Simulation summary

With optB88-vdW, we obtain for MoPdPt [Cmmm, No. 65] (1/1 SL) a calculated band gap of 0.00 eV.

With DFT (LDA), we obtain for TaTi [P4/mmm, No. 123] (3/3 SL) a calculated band gap of 0.00 eV.

With LDA (VWN), we obtain for BaSrO2 [P-6m2] (1 + 1 superlattice) a calculated band gap of 2.65 eV.

Calculations on BaMg₂Co [Cmcm, No. 63] with DFT-HSE06 yield a calculated band gap of 0.00 eV.

Calculations on Mn₂Ir₅Rh₅ [Pmmm, No. 47] (1/1 SL) with PBEsol+DMFT yield a calculated band gap of 0.00 eV.

Calculations on ZnAsP [R3m, No. 160] with HSE03 yield a calculated band gap of 0.00 eV.

With DFT-HSE06, we obtain for PtPdNiGa [Pmmm, No. 47] a calculated band gap of 0.00 eV.

With DFT-r2SCAN, we obtain for V₅Pt [Cmmm, No. 65] a calculated band gap of 0.00 eV.